DFT results

When GeCSi2O8 in #143 (under 5 GPa) is calculated with PBE, the harmonic average of the effective mass of holes over crystal directions is 1.910 m₀.
We ran revPBE on aluminum iron oxide (AlFe3O6) in #146 and found that its harmonic average of the effective mass of holes over crystal directions is 1.157 m₀ and its maximum site-projected spin moment is 3.665 μB.
We ran optB86b-vdW on ordered W0.5Mo0.5SSe in #156 and found that its harmonic average of the effective mass of holes over crystal directions is 0.809 m₀.
When spinel MgRh2O4 (-2% [001] uniaxial strain) is calculated with PBEsol (remark: doubtful), the harmonic average of the effective mass of holes over crystal directions is 2.874 m₀.
We ran r2SCAN+D4 on ordered CsO3I0.5Br0.5 in #8 and found that its harmonic average of the effective mass of holes over crystal directions is 1.127 m₀.
When MgSiAs2 in #33 is calculated with GLLB-SC, the harmonic average of the effective mass of holes over crystal directions is 0.345 m₀.
When TiSi4C5 in #160 ((0001) biaxial strain, ε_∥ = +2%, ε_⊥ = 0) is calculated with PBEsol, the harmonic average of the effective mass of holes over crystal directions is 0.786 m₀, the strain-induced change in total energy is 13.91 meV atom⁻¹ and the average in-plane stress (σ_xx + σ_yy)/2 (tensile > 0) is 9.904 GPa.
We ran vdW-DF-cx on ordered Mg0.25Cd0.375Hg0.375Te in #16 and found that its harmonic average of the effective mass of holes over crystal directions is 0.141 m₀.